DFT results

hybrid DFT (HSE06) predicts that the (11-20) surface of PbSb2O6-type CaSb2O6 (space group P-31m) (8.0 Å film) has an IP of 8.3 eV.

DFT (LDA) predicts that the (110) surface of ScAlN2 (space group P4/mmm) (12.9 Å film) has an IP of 4.0 eV.